Simulation summary

LiTlOs$_{2}$O$_{8}$ (space group C2/m) by r2SCAN → spin-wave stiffness constant D 33 meV Å², exchange stiffness 0.13 pJ/m
YCu$_{3}$Ti$_{4}$O$_{12}$ (space group Im$\bar{3}$) by r2SCAN → spin-wave stiffness constant D 499 meV Å², exchange stiffness 2.0 pJ/m
ZrCo$_{2}$Al$_{5}$ (space group I4/mmm) by r2SCAN → spin-wave stiffness constant D 492 meV Å², exchange stiffness 0.91 pJ/m